Relaxed structures from a DFT study of a recoiling F atom in AlF3; α-AlF3 structure, bonded to 2 Al, 176-atom cell at 0 K, away from that neighbour, 29° from pointing at a bonded neighbour, 57° from the c axis, on a line that passes 0.8 Å from the F atom 5.0 Å ahead

They can include metastable forms, forms that only their symmetry keeps from distorting, and reference structures, such as a clean host or a free molecule. Many lattices were held, and may come from another functional. Learned potentials proposed many of the starting structures, and made any amorphous part.

A supercell after a recoil (44 Al and 132 F atoms), relaxed in r2SCAN:
176
Lattice="-7.2661 9.7886 4.1584 -4.8441 -11.1869 4.1584 2.422 4.1951 12.4751" pbc="T T T"
F -0.916 -1.057 1.095
Al -2.382 -1.286 2.107
F -2.005 0.125 3.147
F -3.893 -6.558 3.218
F -1.435 -2.373 3.199
F -3.835 -1.609 3.193
F -3.891 1.869 3.224
F -1.432 2.599 3.177
F -4.508 4.373 3.188
Al -4.845 -2.653 4.247
Al -2.44 1.511 4.201
Al -4.917 5.784 4.265
F -3.392 -8.022 5.244
F -1.023 1.14 5.205
F -5.286 -9.765 5.274
F -5.82 -7.237 5.261
F -2.927 -5.494 5.332
F -5.848 -3.726 5.319
F -3.44 -2.987 5.331
F -5.305 -1.253 5.279
F -0.5 -1.326 5.314
F -3.441 0.454 5.272
F -5.874 1.229 5.313
F -7.77 2.929 5.294
F -2.822 2.932 5.263
F -5.885 4.636 5.278
F -8.306 5.395 5.283
F -3.441 5.383 5.253
F -5.276 7.059 5.466
Al -4.843 -8.42 6.235
Al -2.443 -4.083 6.336
Al -4.863 0.138 6.321
Al -0.049 0.093 6.291
Al -7.308 4.325 6.328
Al -2.487 4.338 6.315
Al -7.29 -4.036 6.354
F 0.27 1.555 7.216
F -4.339 -6.981 7.258
F -8.624 -0.836 7.341
F -9.227 1.585 7.32
F -3.921 4.012 7.34
F -2.024 5.74 7.335
F -8.683 -4.394 7.404
F -3.898 -4.393 7.438
F -6.83 -2.656 7.402
F -2.02 -2.703 7.403
F -3.88 -0.978 7.357
F -6.238 -0.196 7.426
F -1.486 -0.21 7.359
F -4.405 1.529 7.361
F -6.327 3.215 7.366
F -1.511 3.294 7.379
F -8.737 4.044 7.399
F -6.84 5.699 7.378
F -3.83 7.471 7.41
F -6.235 -5.074 7.473
F -6.251 8.182 7.481
F -10.446 -2.436 7.899
Al -4.789 -5.691 8.25
Al -11.872 -1.468 8.333
Al -7.304 -1.258 8.422
Al -2.463 -1.275 8.403
Al -9.711 2.918 8.407
Al -4.885 2.916 8.399
Al -0.072 2.9 8.359
Al -7.287 7.089 8.414
F 1.39 2.333 9.109
F -3.484 -5.746 9.437
F -3.513 -2.406 9.446
F -1.067 1.807 9.411
F -3.452 2.602 9.44
F -5.328 4.302 9.449
F -5.828 -6.436 9.46
F -8.275 -2.322 9.477
F -5.833 -1.675 9.478
F -1.058 -1.596 9.459
F -7.693 0.116 9.498
F -2.956 0.092 9.476
F -5.855 1.829 9.459
F -8.274 2.613 9.462
F -0.376 4.254 9.499
F -8.291 6.001 9.454
F -3.438 6.014 9.455
F -5.876 6.763 9.48
F -5.848 10.201 9.456
F -10.747 -1.389 9.857
Al -9.71 -2.628 10.534
Al -7.286 1.533 10.51
Al -2.467 1.523 10.494
Al -4.876 5.688 10.496
Al -4.795 -2.451 10.665
F 0.862 1.073 11.417
F -3.937 -7.155 11.482
F -2.051 -5.448 11.517
F -3.917 -3.743 11.48
F -6.243 -3.02 11.478
F -1.506 -2.994 11.504
F -1.534 0.398 11.541
F -1.998 2.919 11.513
F -8.744 4.607 11.536
F -3.904 4.609 11.547
F -6.319 5.388 11.536
F -1.522 5.421 11.485
F -4.429 7.099 11.507
F -6.321 8.844 11.535
F -3.897 9.591 11.519
F -9.142 -1.291 11.645
F -4.314 -1.148 11.639
F -11.121 0.426 11.565
F -6.277 0.445 11.559
F -8.71 1.217 11.552
F -3.904 1.291 11.571
F -6.831 2.919 11.558
F 0.919 4.847 11.687
Al -4.877 8.479 12.548
Al -7.286 -4.083 12.594
Al -2.454 -4.062 12.588
Al -9.695 0.11 12.592
Al -0.059 0.093 12.553
Al -7.298 4.316 12.585
Al -2.436 4.317 12.565
Al -4.866 0.241 12.663
F -3.438 -5.129 13.603
F -5.843 -4.443 13.563
F -7.645 -2.66 13.629
F -2.933 -2.632 13.585
F -1.037 -0.97 13.621
F -10.168 1.536 13.616
F -0.469 1.509 13.576
F -8.308 3.244 13.619
F -3.441 3.245 13.621
F -5.875 4.042 13.648
F -0.99 3.983 13.571
F -7.785 5.712 13.599
F -2.869 5.708 13.623
F -5.891 7.387 13.574
F -0.999 7.449 13.638
F -3.434 8.156 13.563
F -5.272 9.802 13.649
F -5.835 -0.908 13.651
F -8.267 -0.143 13.665
F -3.431 -0.095 13.686
F -5.369 1.593 13.663
Al -7.311 7.093 14.637
Al -2.457 7.133 14.648
Al -4.949 11.297 14.576
Al -4.853 -5.479 14.691
Al -2.456 -1.258 14.674
Al -7.285 -1.241 14.688
Al -9.73 2.918 14.67
Al -4.865 2.971 14.694
F -5.167 12.854 15.282
F -4.496 -3.967 15.611
F -3.878 -1.546 15.719
F -1.975 0.119 15.727
F -6.852 0.166 15.718
F -8.729 1.871 15.708
F -3.868 1.853 15.697
F -6.292 2.643 15.74
F -4.386 4.352 15.701
F -6.32 6.007 15.667
F -3.904 6.82 15.682
F -6.892 8.452 15.704
F -6.313 -2.283 15.762
F -3.932 10.374 15.751
Al -4.855 -2.663 16.749
Al -4.882 5.741 16.729
Al -7.307 1.55 16.773
F -5.874 4.644 17.727
F -8.275 5.444 17.747
F -5.237 -1.279 17.839
F -8.296 0.446 17.778
F -5.859 1.223 17.798
F -7.751 2.953 17.782
Al -7.291 4.349 18.809
F -8.703 4.096 19.852

A supercell after a recoil (44 Al and 132 F atoms), relaxed in r2SCAN:
176
Lattice="-7.2661 9.7886 4.1584 -4.8441 -11.1869 4.1584 2.422 4.1951 12.4751" pbc="T T T"
F -1.051 -0.983 1.059
Al -2.456 -1.294 2.132
F 0.173 0.82 2.632
F -3.887 -6.606 3.223
F -1.462 -2.381 3.173
F -3.893 -1.661 3.176
F -2.136 0.072 3.212
F -3.933 1.823 3.216
F -1.513 2.598 3.163
F -4.443 4.307 3.185
Al -2.458 1.502 4.209
Al -4.893 5.695 4.234
Al -4.859 -2.699 4.26
F -5.513 -9.599 4.848
F -5.848 -7.338 5.185
F -3.437 5.374 5.247
F -2.898 -5.528 5.341
F -5.825 -3.782 5.333
F -3.439 -3.014 5.329
F -5.304 -1.282 5.283
F -0.482 -1.293 5.263
F -3.439 0.448 5.305
F -5.861 1.219 5.3
F -1.031 1.195 5.258
F -7.761 2.912 5.29
F -2.878 2.921 5.251
F -5.875 4.613 5.293
F -8.298 5.383 5.298
F -5.285 7.082 5.289
Al -4.846 -8.684 6.304
Al -2.433 -4.101 6.337
Al -4.867 0.122 6.319
Al -0.021 0.118 6.271
Al -7.317 4.294 6.344
Al -2.458 4.303 6.287
Al -7.274 -4.088 6.351
F -4.577 -6.804 6.964
F -6.869 -2.634 7.335
F -1.454 -0.2 7.345
F -9.258 1.515 7.339
F 0.41 1.517 7.317
F -1.445 3.234 7.298
F -3.877 3.992 7.342
F -2.025 5.733 7.284
F -6.299 8.144 7.321
F -8.728 -4.404 7.353
F -1.999 -2.695 7.38
F -3.88 -0.979 7.365
F -8.712 -0.921 7.393
F -6.277 -0.194 7.392
F -4.409 1.51 7.367
F -6.306 3.201 7.362
F -8.736 3.963 7.411
F -6.86 5.681 7.377
F -3.862 7.523 7.358
F -3.865 -4.384 7.482
F -6.265 -4.969 7.584
F -3.661 -8.657 7.743
Al -4.79 -5.728 8.199
Al -7.298 -1.271 8.404
Al -2.436 -1.272 8.38
Al -4.862 2.911 8.39
Al -0.025 2.904 8.363
Al -7.3 7.105 8.378
Al -9.741 2.841 8.452
F -10.662 -1.679 9.222
F -3.452 -5.932 9.348
F -5.821 -6.486 9.421
F -3.478 -2.402 9.428
F -5.811 -1.706 9.42
F -1.031 -1.593 9.441
F -10.673 1.632 9.414
F -5.828 1.826 9.448
F -1.022 1.811 9.403
F -3.425 2.6 9.432
F 1.401 2.565 9.39
F -5.321 4.308 9.423
F -0.526 4.297 9.367
F -8.29 6.019 9.443
F -3.448 6.013 9.392
F -5.868 6.79 9.428
F -5.854 10.213 9.402
F -8.253 -2.359 9.451
F -7.656 0.09 9.501
F -2.918 0.096 9.46
F -8.283 2.548 9.48
Al -9.761 -2.63 10.433
Al -7.233 1.518 10.516
Al -2.433 1.521 10.475
Al -4.873 5.706 10.457
Al -4.778 -2.458 10.624
F 0.925 4.5 11.345
F -2.025 -5.4 11.445
F -3.902 -3.751 11.436
F -6.24 -3.021 11.425
F -9.373 -1.174 11.417
F -3.873 -7.151 11.524
F -1.479 -2.963 11.5
F -6.194 0.424 11.527
F -1.466 0.407 11.508
F 0.952 1.169 11.49
F -6.772 2.937 11.529
F -1.973 2.917 11.499
F -8.709 4.609 11.535
F -3.888 4.609 11.493
F -6.299 5.41 11.516
F -1.482 5.389 11.471
F -4.411 7.102 11.485
F -6.299 8.821 11.484
F -3.865 9.573 11.49
F -4.271 -1.171 11.609
F -8.558 1.206 11.633
F -3.844 1.268 11.571
Al -7.3 -4.088 12.524
Al -2.45 4.312 12.538
Al -4.868 8.496 12.524
Al -2.439 -4.059 12.553
Al -0.028 0.103 12.555
Al -9.673 0.154 12.603
Al -7.261 4.318 12.571
Al -4.817 0.21 12.652
F -3.447 -5.162 13.524
F -5.85 -4.432 13.503
F -8.209 -0.32 13.534
F -7.633 -2.713 13.6
F -2.91 -2.662 13.57
F -5.777 -0.961 13.626
F -1.016 -0.989 13.607
F -0.491 1.499 13.574
F -5.34 1.562 13.647
F -8.245 3.242 13.625
F -3.434 3.222 13.596
F -5.835 4.04 13.631
F -1.031 3.994 13.576
F -7.744 5.719 13.593
F -2.92 5.699 13.583
F -5.869 7.415 13.569
F -1.037 7.384 13.582
F -3.449 8.184 13.58
F -5.32 9.884 13.569
F -3.388 -0.123 13.675
F -9.915 1.379 13.907
Al -4.886 -5.513 14.581
Al -7.243 -1.301 14.649
Al -7.285 7.109 14.629
Al -2.462 7.099 14.623
Al -4.876 11.274 14.602
Al -2.432 -1.294 14.676
Al -9.662 2.91 14.69
Al -4.844 2.949 14.676
F -4.488 -4.085 15.564
F -6.857 0.147 15.64
F -4.453 12.668 15.606
F -6.282 -2.331 15.737
F -3.88 -1.604 15.677
F -1.972 0.073 15.741
F -3.874 1.817 15.699
F -6.263 2.624 15.718
F -4.376 4.334 15.694
F -6.31 6.015 15.672
F -3.908 6.814 15.668
F -6.841 8.493 15.675
F -3.902 10.197 15.673
F -8.68 1.95 15.821
Al -2.492 -6.9 16.628
Al -4.824 -2.744 16.73
Al -7.247 1.506 16.747
Al -4.868 5.726 16.722
F -8.254 0.39 17.749
F -5.813 1.142 17.735
F -8.263 5.398 17.712
F -7.648 2.886 17.802
F -5.841 4.627 17.753
F -5.206 -1.348 17.853
Al -7.282 4.318 18.789
F -8.745 3.965 19.723
